At the LDA level, Mn substituting for Cu in Cu2CdSnTe4 (space group I-42m) (10% Mn) (remark: doubtful: the moment doesn't fit the electron count, so bands are partly filled on this k-mesh) shows a calculated energy of the lowest unoccupied state relative to the highest occupied state of 0.000 eV.